CoMgSe$_3$ in C2/m, monoclinic by r²SCAN+rVV10 -> density 5.46 g/cm^3, cohesive energy of the solid 3.65 eV/atom
Pd$_2$Mn$_2$H in Cmce, orthorhombic by r²SCAN -> rigidity modulus 47.1 GPa, Young modulus 126 GPa
ZrAu$_2$NiO$_4$ in Pm, monoclinic by r²SCAN+U (remark: the magnetic order is undecided) -> maximum local magnetic moment 1.63 μ_B, saturation magnetization 0.16 T, absolute DOS spin polarization at E$_F$ 36 %, energetic preference for ferromagnetism over the lowest-lying alternative ordering 0.0 meV per magnetic atom
MoHf$_3$As$_6$ in P2$_1$/m, monoclinic by r²SCAN+rVV10 -> E$_f$ -0.8 eV/atom